Simulation summary

C₁₂Nb₇P₂Ta₇V₇ (space group R3, rhombohedral) (far pair) was studied in SG4, where its N(E) within ~0.4 eV of EF equals 0.501 states/eV per atom.
A neutral Vac_Ir center in intermetallic Y₃Ir₂Ga₉ (space group C2/m, monoclinic) (28-atom cell) was studied in GGA-PBEsol, where its N(E) within ~0.4 eV of EF equals 0.273 states/eV per atom.